DFT results

We ran B3LYP-D4/C-PCM with no outer waters on [Ce(C2H4O2)(OH)(H2O)7]3+ (solvent: water) (capped square antiprismatic, singlet, ligand bound by 1 carboxyl O, protonated at carboxyl O; ligand, in any protonation state: acetate) and found that its Ce–O(carboxyl) distance is 2.453 Å, its Ce–OH bond length is 2.055 Å, its minimum Ce–O(H2O) bond distance is 2.496 Å and its maximum Ce–O(water) bond length is 2.564 Å.